ordered Ba<sub>0.5</sub>Sr<sub>0.5</sub>YSe<sub>3</sub> (Cm, no. 8)
functional: MACE-MPA-0+D3(BJ) (machine-learned potential)
remark: doubtful: it relaxed to a cell whose proportions differ from the given one's by over 8%
shear modulus (VRH average): 16.47 GPa
VRH-averaged elastic modulus E: 42.78 GPa
ν<sub>H</sub>: 0.299
longitudinal wave velocity of the polycrystalline aggregate: 3.470 km s⁻¹
transverse acoustic velocity v<sub>T</sub> in polycrystalline form: 1.859 km s⁻¹
Debye characteristic temperature from elastic data: 197.8 K

AuInSn (P6<sub>3</sub>mc, no. 186)
functional: PET-OMat-S (machine-learned potential)
shear modulus (VRH average): 7.45 GPa
VRH-averaged elastic modulus E: 21.22 GPa
single-crystal elastic constant C11: 61.88 GPa
single-crystal elastic constant C12: 50.03 GPa
single-crystal elastic constant C13: 42.42 GPa
single-crystal elastic constant C33: 45.67 GPa

ordered Ga<sub>0.2</sub>Al<sub>0.8</sub>Sb<sub>0.6</sub>As<sub>0.4</sub> (R3m, no. 160)
functional: MACE-MPA-0 (machine-learned potential)
shear modulus (VRH average): 25.51 GPa
VRH-averaged elastic modulus E: 66.40 GPa
single-crystal elastic constant C11: 94.03 GPa
single-crystal elastic constant C12: 37.47 GPa
single-crystal elastic constant C13: 33.50 GPa
single-crystal elastic constant C33: 105.1 GPa

MgRh<sub>2</sub>O<sub>6</sub> (P-31m, no. 162)
functional: MACE-MPA-0 (machine-learned potential)
shear modulus (VRH average): 57.93 GPa
VRH-averaged elastic modulus E: 148.5 GPa
single-crystal elastic constant C11: 240.4 GPa
single-crystal elastic constant C12: 86.58 GPa
single-crystal elastic constant C13: 75.82 GPa
single-crystal elastic constant C33: 123.5 GPa

FeGe<sub>2</sub> (P4<sub>2</sub>/mnm, no. 136)
functional: PBEsol
shear modulus (VRH average): 64.24 GPa
VRH-averaged elastic modulus E: 165.6 GPa
single-crystal elastic constant C11: 183.0 GPa
single-crystal elastic constant C12: 156.2 GPa
single-crystal elastic constant C13: 66.11 GPa
single-crystal elastic constant C33: 236.6 GPa

LaYRu<sub>2</sub>Si<sub>2</sub> (P4mm, no. 99)
functional: PET-OMat-S (machine-learned potential)
shear modulus (VRH average): 42.08 GPa
VRH-averaged elastic modulus E: 105.8 GPa
single-crystal elastic constant C11: 190.8 GPa
single-crystal elastic constant C12: 69.82 GPa
single-crystal elastic constant C13: 41.39 GPa
single-crystal elastic constant C33: 67.11 GPa

CdGa<sub>4</sub>Bi<sub>4</sub>S (R3m, no. 160)
functional: MACE-MPA-0 (machine-learned potential)
shear modulus (VRH average): 16.27 GPa
VRH-averaged elastic modulus E: 43.42 GPa
single-crystal elastic constant C11: 70.15 GPa
single-crystal elastic constant C12: 32.99 GPa
single-crystal elastic constant C13: 27.85 GPa
single-crystal elastic constant C33: 74.46 GPa

ordered SnS<sub>0.25</sub>Se<sub>0.5</sub>Te<sub>0.25</sub> (Cmmm, no. 65)
functional: LDA
shear modulus (VRH average): 33.31 GPa
VRH-averaged elastic modulus E: 83.74 GPa
ν<sub>H</sub>: 0.257
longitudinal wave velocity of the polycrystalline aggregate: 4.021 km s⁻¹
transverse acoustic velocity v<sub>T</sub> in polycrystalline form: 2.300 km s⁻¹
Debye characteristic temperature from elastic data: 256.4 K

BeMgCd<sub>2</sub>Te<sub>4</sub> (Cm, no. 8)
functional: PET-OMAD-S (machine-learned potential)
shear modulus (VRH average): 15.66 GPa
VRH-averaged elastic modulus E: 41.77 GPa
highest zone-center phonon frequency of the computed cell: 433.9 1/cm
E<sub>mix</sub> (ref. BeCd<sub>3</sub>Te<sub>4</sub> and BeMg<sub>3</sub>Te<sub>4</sub>, both Cm): 2.893 meV per atom
ν<sub>H</sub>: 0.333
longitudinal wave velocity of the polycrystalline aggregate: 3.471 km s⁻¹

BeHgGe<sub>2</sub>P<sub>4</sub> (I-4, no. 82)
functional: MACE-MPA-0 (machine-learned potential)
shear modulus (VRH average): 31.92 GPa
VRH-averaged elastic modulus E: 83.62 GPa
single-crystal elastic constant C11: 97.50 GPa
single-crystal elastic constant C12: 57.56 GPa
single-crystal elastic constant C13: 60.27 GPa
single-crystal elastic constant C33: 109.8 GPa

W<sub>2</sub>Ru<sub>5</sub>Ag (Amm2, no. 38)
functional: PET-OMAD-S (machine-learned potential)
shear modulus (VRH average): 129.1 GPa
VRH-averaged elastic modulus E: 337.1 GPa
ν<sub>H</sub>: 0.305
longitudinal wave velocity of the polycrystalline aggregate: 5.657 km s⁻¹
transverse acoustic velocity v<sub>T</sub> in polycrystalline form: 2.995 km s⁻¹
Debye characteristic temperature from elastic data: 412.1 K

Ti<sub>4</sub>GaSn (P-6m2, no. 187)
functional: PET-OMAD-S (machine-learned potential)
shear modulus (VRH average): 55.54 GPa
VRH-averaged elastic modulus E: 144.8 GPa
single-crystal elastic constant C11: 203.0 GPa
single-crystal elastic constant C12: 125.5 GPa
single-crystal elastic constant C13: 45.85 GPa
single-crystal elastic constant C33: 264.8 GPa